{"compound": "HfPbNa2F8", "space_group": "I-4", "method": "r²SCAN", "average volume per atom [A^3/atom]": 14.2}